Calculated properties

BaSr2As2S6 (space group Cc, no. 9), NM calculation
functional: optB86b-vdW
calculated direct band gap: 2.23 eV

zinc-blende indium arsenide
functional: hybrid DFT (HSE06)
calculated direct band gap: 0.43 eV
calculated SOC-corrected band gap: 0.30 eV
expt.: band gap = 0.35 eV (298 K)

RbSc7Ta2B16O2 (space group P-6m2)
functional: r2SCAN+rVV10
crystallographic density D_x: 5.56 g/cm3
decomposition energy ΔE_d (compound minus competing phases): 54 meV atom⁻¹
E_coh: 6.69 eV per atom
DOS at the Fermi level: 0.15 per eV per atom

TcIn14Al16SnSb32 (space group P-42m, no. 111)
functional: r2SCAN+rVV10
crystallographic density D_x: 5.03 g/cm3
E_coh: 3.23 eV per atom

Zn2GaS3I (space group Pnma)
functional: HSE06+D3
formation enthalpy: -0.77 eV per atom

CsRbNa2HfO4 (space group Ima2, no. 46)
functional: r2SCAN+rVV10
shear modulus G: 12 GPa
elastic modulus (E): 32 GPa

ordered GaSb0.75As0.25 (space group I-42m, no. 121)
functional: hybrid DFT (HSE06)
calculated energy gap: 0.86 eV
expt.: GaSb0.75As0.25 (alloy, F-43m): band gap = 0.68 eV (polycrystal, 300 K, optical)

Pb2Sb3O9Br (space group R-3)
functional: HSE06+D3
net magnetization: 0.00 Bohr magnetons per atom

Y3InAs2Te2 (space group P3m1, no. 156)
functional: DFT (r2SCAN)
volume per atom: 28.9 Å³/atom

tetragonal Mn3Ge (space group I4/mmm, no. 139)
functional: DFT (r2SCAN)
net magnetization: 0.29 Bohr magnetons per atom
expt.: saturation moment per atom = 0.23 μB (D0_22, 298 K, composition Mn3.4Ge)

K2B3N4H (space group P21/c, no. 14)
functional: hybrid DFT (HSE06)
calculated direct band gap: 3.27 eV

tantalum nitride (space group C2/m, no. 12)
functional: DFT (r2SCAN)
crystallographic density D_x: 13.56 g/cm3
E_coh: 7.60 eV per atom
DOS at the Fermi level: 0.229 per eV per atom
expt.: TaN (hexagonal, P-62m): cohesive energy = 7.8 eV per atom (atomization enthalpy at 298 K, thermochemical cycle); TaN (phase not stated): density = 13.7 g/cm³ (bulk)

SbP2N4 (space group R3m, no. 160)
functional: r2SCAN+rVV10
volume per atom: 13.9 Å³/atom

Pt3CuAg2 (space group P-3m1, no. 164)
functional: DFT (r2SCAN)
shear modulus G: 62 GPa
elastic modulus (E): 169 GPa

(112)-oriented nickel digermanide surface (space group P4/mbm, no. 127), NM calculation
functional: DFT (r2SCAN)
specific surface energy: 0.87 J/m^2

LiNiAlO4 (space group P4122)
functional: r2SCAN+U
volume per atom: 9.0 Å³/atom

SrLa2Al2TiO9 (space group P3c1, no. 158)
functional: DFT (r2SCAN)
shear modulus G: 112 GPa
elastic modulus (E): 282 GPa

Sc9Al4N6 (space group Cmcm, no. 63)
functional: DFT (r2SCAN)
crystallographic density D_x: 3.66 g/cm3
decomposition energy ΔE_d (compound minus competing phases): 96 meV atom⁻¹
E_coh: 5.65 eV per atom
DOS at the Fermi level: 0.26 per eV per atom

(100)-oriented ZrNi4In surface (space group F-43m, no. 216)
functional: DFT (r2SCAN)
WF: 3.79 eV

sulvanite Cu3NbTe4
functional: DD-r2SCANH with spin-orbit coupling
bandgap difference (lowest direct − fundamental, DD-r2SCANH): 0.55 eV

TaNb2Pb (space group P4/nmm, no. 129)
functional: r2SCAN+rVV10
volume per atom: 20.8 Å³/atom

LiCuCdSiSe4 (space group I-4)
functional: HSE06 with spin-orbit coupling
HSE06 band gap including spin-orbit coupling: 2.36 eV
spin-orbit split-off energy Δ_SO (HSE06): 0.248 eV
VBM spin splitting (HSE06): 0.000 meV
linear spin-splitting coefficient at the valence band maximum (HSE06): 0.08 eV Å
HSE06 Rashba fraction of the VBM spin texture: 0.00 %
spin splitting at the bottom of the conduction band with the HSE06 hybrid functional: 0.000 meV

Nb5Ga2C4 (space group P63/mmc, no. 194)
functional: DFT (r2SCAN)
bulk modulus B_0: 208 GPa

ordered TbGa0.5Al0.5O3 (space group P21/c, no. 14)
functional: HSE06, of the electrons alone, at long wavelengths
birefringence: 0.030
index of refraction (n): 1.972